rhombohedral Cr2S3 in #148
functional: DFT (PBE)
V/N: 16.8 Å³ per atom